DFT results

Q: What does HSE06, as a correction to r²SCAN+rVV10 give for the (010) Ta$_4$HfBa$_3$O$_{15}$ surface in Pc (remark: a learned potential puts a cut that couldn't be used 0.12 J/m² lower)?
A: The HSE06 depth of the valence band maximum below the vacuum level is 6.73 eV and the HSE06 electron affinity is 2.89 eV.

Task: estimate the the study of a defect (r²SCAN, along one configuration coordinate) result for Si on P's site in AgMoO2(PO4) in P21/c.
Answer: full width at half-maximum (FWHM) of the defect-related PL band at 300 K 0.64 eV and defect Huang-Rhys factor S 21.3